First-principles data

At the MACE-MPA-0 (machine-learned potential) level, Co₉CuPd₂ (Immm) shows a volume per atom of 11.9 Å³ per atom.